Simulation summary

At the DFT (r2SCAN) level, TaRuRhAl (P4mm) shows a volume of 14.5 Å³/atom. At the HSE06@PBE level, antifluorite Li2Se (Fm-3m) (+2% strain applied along the [111] axis) shows a calculated band gap of 3.76 eV.